| Crystal | System | Functional | Remark | Result |
|---|---|---|---|---|
| a-SiC:H with 42 at.% H (modeled as Si₄₀C₄₄H₆₀) | reaction Si-H + CH3OH → Si-OCH3 + H2 of one molecule with one Si-H bond, bond with min. E_TS among those tested | rev-vdW-DF2 on r2SCAN+rVV10 geometries | barely checked against measurements; the glass is a bond-switching model; probably about 0.2 eV too low, to judge by coupled cluster on molecules | transition-state energy above the molecule's lowest state beside the bond 1.47 eV |
| β-Si₃N₄(0001) with respective NH₂ and NH surface densities of 6.0 and 6.0 nm⁻² | reaction N-H* + SiH3(NEt2) → N-SiH3* + HNEt2 (first ligand exchange), 1.50 nm² supercell | RPBE//r2SCAN+rVV10 | r2SCAN+rVV10 missed its lab check on barriers | intrinsic activation energy (adsorbed state to transition state) 1.54 eV; ΔE_TS (vs. separated reactants) 1.82 eV; activation barrier for the reverse reaction, starting from the adsorbed products 1.64 eV; largest energy rise from any state to any later state along the reaction coordinate, including product desorption 1.82 eV |
| clean Sc₂O₃(111) surface of the bixbyite phase | ligand transfer O* + SOCl2 → O-SOCl* + Cl*, which hands Cl to a top Sc atom (originally bonded to 5 O), 1.67 nm² surface cell | ωB97M-V//r2SCAN+rVV10 | not checked against measurements; the ligand ends on another atom | barrier height measured from the adsorbed state 0.64 eV; ΔE_TS (relative to the separated reactants) -0.33 eV; reverse activation energy 3.05 eV |
| amorphous Si:H at 10 at.% H concentration (cell composition H₁₂Si₁₀₈) | reaction Si-Si + HBr → Si-Br + H-Si of one molecule with one Si-Si bond, typical homopolar bond of 2.29 Å, target Si with 1 H and 3 Si neighbours, departing Si with 4 Si neighbours making 103°, 113°, 123° with the bond | rev-vdW-DF2 on r2SCAN+rVV10 geometries | barely checked against measurements; a learned potential made the glass; probably about 0.2 eV too low, to judge by coupled cluster on molecules; next to no barrier is left with zero-point energy; the attacked bond doesn't fully break | transition-state energy above the molecule's lowest state beside the bond -0.01 eV |